At the DFT-r2SCAN level, Ti₂Ru₃Ga (P4/mmm) shows a number of electrons in occupied 4p states per Ga atom of 2.2 and a DOS-weighted average of E − E_F over occupied Ga 4p states of -3.67 eV.
At the DFT-r2SCAN level, Y₂V₂Fe₁₅ (R-3m) shows a spontaneous magnetization of 1.44 T and a P(E_F) of -32 %.
According to DFT-r2SCAN, Y₃Co₂Sn₄ (C2/m) has a heat of formation of -0.6 eV/atom.
At the DFT-r2SCAN level, Sr₄Mg₃Rh₂ (C2/m) shows a Sr 4d contribution to N(E_F) in states per eV per Sr atom of 0.73 and a Rh 4d contribution to N(E_F) in states per eV per Rh atom of 0.37.
According to r2SCAN+U, CuMg₁₄NiO₁₆ (Pmmm) has a minimum nickel–oxygen bond distance d_min of 2.04 Å, a minimum copper–oxygen bond distance d_min of 2.05 Å and a minimum magnesium–oxygen bond distance d_min of 2.06 Å.
According to DFT-r2SCAN, CoRh₂Ge₄ (C2/m) has an elastic stiffness C44 of 69.4 GPa, an elastic stiffness C55 of 71.9 GPa, an elastic stiffness C66 of 76.4 GPa, an elastic stiffness C15 of -26.0 GPa, an elastic stiffness C25 of -14.7 GPa and an elastic stiffness C35 of 18.8 GPa.
At the DFT-r2SCAN level, ScCuGe (Pnma) shows an average QTAIM atomic volume of Sc of 11.3 Å^3, an average QTAIM atomic volume of Cu of 15.0 Å^3 and an average QTAIM atomic volume of Ge of 22.4 Å^3.
At the r2SCAN+rVV10 level, C₁₄H₁₆N₂OS (P2₁) shows a minimum carbon–hydrogen bond distance d_min of 1.08 Å, a minimum carbon–nitrogen bond distance d_min of 1.28 Å, a shortest C–C distance of 1.37 Å, a minimum oxygen–nitrogen bond distance d_min of 1.38 Å and a minimum carbon–sulfur bond distance d_min of 1.71 Å.